First-principles data

When the reaction Hf(NMe2)4 → Hf(NMe2)3* + NMe2* (Hf(NMe2)4 = tetrakis(dimethylamido)hafnium) at a full inhibitor layer of ethanol (bound by EtOH + OH* → C2H5O* + H2O; 5.6 per nm²), less one molecule per cell, on Cu2O(100) with a bridging OH density of 5.6 nm⁻², as a model of the native oxide on Cu (1.43 nm² cell, gas at 10 Pa) is calculated with transition-state theory on optB88-vdW//r²SCAN+rVV10 (remark: not checked against measurements; an unconfirmed saddle; with estimated vibrations), the log10 of the first-order rate constant for reaction of the adsorbed species, in s⁻¹, at 250 °C is -12.1.

We ran transition-state theory on ωB97M-V//r²SCAN+rVV10 on the reaction [C2H3O2]* + MoO2Cl2 → Cl* + [C2H3O2]MoO2Cl at a full inhibitor layer of acetic acid (bound by AcOH + NH2* → C2H3O2* + NH3; 4.3 per nm²), less one molecule per cell, on non-crystalline Si3N4 with 4.3 surface NH2 and 4.3 surface NH per square nanometer (1.16 nm² cell, gas at 10 Pa) (remark: not checked against measurements; from a constrained structure, not a true saddle; its edge-sharing tetrahedra may be unusually reactive; one patch of a glass that a learned potential made; the slab has a lower form; with estimated vibrations) and found that its log10 of the first-order rate constant for reaction of the adsorbed species, in s⁻¹, at 400 °C is -1.4.

When the reaction O-H* + Ti(NMe2)4 → O-Ti(NMe2)3* + HNMe2 (Ti(NMe2)4 = tetrakis(dimethylamido)titanium) at a full inhibitor layer of acetic acid (bound by AcOH + OH* → C2H3O2* + H2O; 3.4 per nm²), less one molecule per cell, on amorphous SiO2 surface bearing 4.1 OH groups per nm² (1.45 nm² cell, gas at 10 Pa) is calculated with transition-state theory on rev-vdW-DF2//r²SCAN+rVV10 (remark: not checked against measurements; from a constrained structure, not a true saddle; one patch of a glass that a learned potential made; the slab has a lower form; with estimated vibrations), the log10 of the first-order rate constant for reaction of the adsorbed species, in s⁻¹, at 250 °C is 10.1, the log10 of the reverse rate constant in s⁻¹ at 250 °C is 6.1 and the log10 of the fraction of impinging molecules that react at 250 °C is -3.0.

We ran transition-state theory on optB88-vdW//r²SCAN+rVV10 on the reaction Ru(tmm)(CO)3 → C7H5O3Ru* + H* (by C-H scission; Ru(tmm)(CO)3 = tricarbonyl(trimethylenemethane)ruthenium) at a full inhibitor layer of methanethiol (bound by MeSH → CH3S* + ½ H2; 6.3 per nm²) on clean Ru(0001) surface (1.57 nm² cell, gas at 10 Pa) (remark: not checked against measurements; an unconfirmed saddle; the inhibitors move aside, over an unknown barrier; with estimated vibrations) and found that its log10 of the first-order rate constant for reaction of the adsorbed species, in s⁻¹, at 250 °C is -8.8.

We ran transition-state theory on rev-vdW-DF2//r²SCAN+rVV10 on the reaction MoO2Cl2 → MoO2Cl* + Cl* at a full inhibitor layer of butylphosphonic acid (bound by BuPO3H2 → PC4H10O3* + ½ H2; 5.4 per nm²), less one molecule per cell, on bare W(110) (1.48 nm² cell, gas at 10 Pa) (remark: not checked against measurements; from a constrained structure, not a true saddle; the adsorbed precursor is ionized, so this holds only at about one per cell; the inhibitors move aside, over an unknown barrier; the reference layer relaxed to a lower form; the top may be a constrained point on the way into the layer; with estimated vibrations) and found that its log10 of the first-order rate constant for reaction of the adsorbed species, in s⁻¹, at 400 °C is 4.6.

When the reaction MoF6 → MoF6* (between the inhibitors) at a full inhibitor layer of bis(dimethylamino)dimethylsilane (bound by SiMe2(NMe2)2 → SiC4H12N* + C2H6N*; 1.1 per nm²), less one molecule per cell, on pristine (100) surface of TiN (1.78 nm² cell, gas at 10 Pa) is calculated with transition-state theory on optB88-vdW//r²SCAN+rVV10 (remark: not checked against measurements; a lower path may exist; from a constrained structure, not a true saddle; the top may be a constrained point on the way into the layer; with estimated vibrations), the log10 of the first-order rate constant for reaction of the adsorbed species, in s⁻¹, at 400 °C is -10.7.

We ran transition-state theory on ωB97M-V//r²SCAN+rVV10 on the reaction HfCl4 → HfCl3* + Cl* at a full inhibitor layer of benzenethiol (bound by PhSH + OH* → C6H5S* + H2O; 4.2 per nm²) on amorphous HfO2 surface bearing 6.7 OH groups per nm² (1.19 nm² cell, gas at 10 Pa) (remark: not checked against measurements; one patch of a glass that a learned potential made; with estimated vibrations) and found that its log10 of the first-order rate constant for reaction of the adsorbed species, in s⁻¹, at 250 °C is 3.5.

When the reaction MoO2Br2 → MoO2Br* + Br* at a full inhibitor layer of bis(dimethylamino)dimethylsilane (bound by SiMe2(NMe2)2 + H* → SiC4H12N* + C2H7N; 1.8 per nm²), less one molecule per cell, on amorphous Al2O3 surface bearing 7.2 OH groups per nm² (1.11 nm² cell, gas at 10 Pa) is calculated with transition-state theory on rev-vdW-DF2//r²SCAN+rVV10 (remark: not checked against measurements; one patch of a glass that a learned potential made; the slab has a lower form; with estimated vibrations), the log10 of the first-order rate constant for reaction of the adsorbed species, in s⁻¹, at 400 °C is 3.0.

We ran transition-state theory on rev-vdW-DF2//r²SCAN+rVV10 on the reaction [C5H4N]* + HfCp(NMe2)3 → NMe2* + [C5H4N]Hf(C5H5)(NMe2)2* (HfCp(NMe2)3 = (cyclopentadienyl)tris(dimethylamido)hafnium) at a full inhibitor layer of pyridine (bound by pyridine → C5H4N* + ½ H2; 4.7 per nm²), less one molecule per cell, on clean Cu(111) surface (1.48 nm² cell, gas at 10 Pa) (remark: not checked against measurements; a surface atom is drawn up, over an unknown barrier; from a constrained structure, not a true saddle; with estimated vibrations) and found that its log10 of the first-order rate constant for reaction of the adsorbed species, in s⁻¹, at 250 °C is -17.4.

When the reaction MoOF4 → MoOF3* + F* on a-MoO3 with 4.1 OH/nm² (Mo native oxide model) (1.46 nm² cell, gas at 10 Pa) is calculated with transition-state theory on optB88-vdW//r²SCAN+rVV10 (remark: r2SCAN+rVV10 missed its lab check on sticking probabilities; from a constrained structure, not a true saddle; one patch of a glass that a learned potential made; with estimated vibrations), the log10 of the first-order rate constant for reaction of the adsorbed species, in s⁻¹, at 250 °C is 1.6.

When the reaction HfCl4 → HfCl4* (between the inhibitors) at a full inhibitor layer of 3-hexyne (bound by hexyne → C6H9* + ½ H2; 3.3 per nm²), less one molecule per cell, on clean Mo(110) surface (1.54 nm² cell, gas at 10 Pa) is calculated with transition-state theory on rev-vdW-DF2//r²SCAN+rVV10 (remark: not checked against measurements; from a constrained structure, not a true saddle; the top may be a constrained point on the way into the layer; with estimated vibrations), the log10 of the first-order rate constant for reaction of the adsorbed species, in s⁻¹, at 250 °C is 9.4.

We ran transition-state theory on optB88-vdW//r²SCAN+rVV10 on the reaction RuCpEt(CO)2 → Ru(C5H5)Et(CO)* + CO (RuCpEt(CO)2 = dicarbonyl(cyclopentadienyl)(ethyl)ruthenium) on amorphous WO3 with 4.1 OH per nm² (a model of tungsten's native oxide) (1.46 nm² cell, gas at 10 Pa) (remark: r2SCAN+rVV10 missed its lab check on sticking probabilities; may be too low, as electrons probably enter the slab's coarsely sampled conduction band; one patch of a glass that a learned potential made; with estimated vibrations) and found that its log10 of the first-order rate constant for reaction of the adsorbed species, in s⁻¹, at 250 °C is -4.5.